Calculated properties

With PBEsol, we obtain for orthorhombic Cu₃Al₄Si₄ (100) (Ibam, No. 72) an E_vac − E_F of 4.25 eV.
With r²SCAN+rVV10, we obtain for hexagonal HgTaSe₂ (P-6m2, No. 187) a G of 16 GPa and an E of 42 GPa.
With the Boltzmann equation for a metal (r²SCAN, scaled by Ziman's formula, with PBEsol's spin-orbit correction), we obtain for orthorhombic Th₃Ni₄Ge₄ (Immm, No. 71) a phonon-limited resistivity at 77 K from the Ziman formula (r2SCAN, including any spin-orbit correction) of 15.87 μΩ-cm.
With HSE06, we obtain for KAcTe2 (R-3m) a calculated minimum direct band gap of 2.98 eV and a calculated electronic band gap E_g with SOC included of 2.20 eV.
With full matrix elements in PBEsol, on HSE06's bands, we obtain for TiO2 (Pmmn) (carriers: both) a μ_e from full e–ph matrix elements of 16 cm² V⁻¹ s⁻¹ and a μ_h from full matrix elements of 27 cm² V⁻¹ s⁻¹.
With r²SCAN, we obtain for rhombohedral Zr₃BeB₅ (R32, No. 155) a calculated density of 5.80 g cm⁻³, a signed distance to the hull of all other phases (positive above) of 7 meV per atom, a cohesive energy E_c of 6.69 eV/atom and a D(E_F) of 0.19 per eV per atom.
With Boltzmann equation in PET-MAD, on a structure that the potential relaxed and DFT didn't, we obtain for monoclinic ScSiO₂N (C2/m, No. 12) (temperature: 300, grain: 20) an average lattice thermal conductivity at room temperature for a grain size of 20 nm (BTE, machine-learning potential) of 8.18 W/(m K).
With HSE06 with spin-orbit coupling, we obtain for tetragonal CuHgCdAlTe₄ (I-4, No. 82) a calculated energy band gap of 1.14 eV.
With HSEsol, of the electrons alone, at long wavelengths, we obtain for LiBiS2 (Fd-3m) an index of refraction (n) of 2.950 and a birefringence magnitude of 0.000.
Calculations on wurtzite InAs (P63mc) with r²SCAN+rVV10 yield a G of 28 GPa and an E of 72 GPa. In experiments on InAs (F-43m), the shear modulus is 28 GPa and the Young's modulus is 76 GPa (polycrystal).
Calculations on LiNi2P2 (I4/mmm) with PBEsol yield a magnetic moment per atom of 0.00 Bohr magnetons per atom.
With r²SCAN, we obtain for tetragonal CuAlO₂ (101) (I-42d, No. 122) a surface energy per unit area of 1.22 J m-2.